DFT results

ScTaP<sub>2</sub> in I4<sub>1</sub>/amd / GGA-PBEsol / formation energy -1.08 eV per atom